DFT results

Task: estimate the r²SCAN result for ZnHg3S2Se2 in P3m1, trigonal (remark: doubtful).
Answer: lattice constant c 13.92 Å

Task: estimate the r2SCAN+D3(BJ) result for MoWTa2Se8 in P-6m2, hexagonal (under uniaxial strain of +1.6% in the [11-20] direction).
Answer: lattice constant c 25.87 Å, density 8.184 g/cm³, mean distance to the nearest neighbour 2.555 Å, shortest distance from Ta to its first shell of neighbours 2.571 Å, longest distance from Ta to its first shell of neighbours 2.586 Å and mean transverse strain -0.325 %

Q: What does HSE give for AlSc4AgSe8 in P-42m, tetragonal (under uniaxial strain of +2.4% in the [100] direction)?
A: The lattice constant c is 11.34 Å, the density is 3.796 g/cm³, the mean distance to the nearest neighbour is 2.491 Å, the shortest distance from Ag to its first shell of neighbours is 2.677 Å, the longest distance from Ag to its first shell of neighbours is 2.677 Å and the mean transverse strain is -0.972 %.

Q: What does GGA-PBEsol give for CoNi4Ag3 in P4mm (+1.5% biaxial strain in the (100) plane)?
A: The lattice constant c is 7.378 Å, the density is 9.935 g/cm³, the mean distance to the nearest neighbour is 2.480 Å, the shortest distance from Ag to its first shell of neighbours is 2.588 Å, the longest distance from Ag to its first shell of neighbours is 2.914 Å and the strain normal to the (100) plane is -1.887 %.

Task: estimate the HSE result for Rb4HfSe4 in I-42m (+2.25% biaxial strain in the (001) plane) (remark: doubtful: two programs disagree under PBEsol).
Answer: lattice constant c 13.79 Å and strain normal to the (001) plane -0.936 %

Task: estimate the r²SCAN result for Pt3Te2 in R32, rhombohedral ((11-20) plane strained biaxially by -0.75%).
Answer: lattice constant c 8.017 Å, density 13.21 g/cm³, mean distance to the nearest neighbour 2.649 Å, shortest distance from Te to its first shell of neighbours 2.647 Å, longest distance from Te to its first shell of neighbours 2.724 Å and strain normal to the (11-20) plane 0.786 %

Task: estimate the HSE06+D3 result for SeO2 in Pmc21 (remark: doubtful: two programs disagree under rev-vdW-DF2).
Answer: lattice constant c 7.803 Å

Q: What does r²SCAN give for Lu2YLa3O9 in P3m1, trigonal ((10-10) plane strained biaxially by -2%)?
A: The lattice constant c is 17.46 Å, the density is 7.612 g/cm³, the mean distance to the nearest neighbour is 2.299 Å, the shortest distance from Lu to its first shell of neighbours is 2.154 Å, the longest distance from Lu to its first shell of neighbours is 2.249 Å and the strain normal to the (10-10) plane is 3.041 %.